Formula; Method; Remark; Reaction energy for separately adsorbed reactants and products [eV]
the reaction RuCl2(CO)2* → RuCl(CO)2* + Cl* on Ru(0001); r2SCAN+rVV10//rev-vdW-DF2; this method puts whole depositions too far uphill; -0.02
the reaction SiF(CH3)3* → SiF(CH3)2* + CH3* on Mo(110); RPBE//rev-vdW-DF2; not checked against measurements; -0.40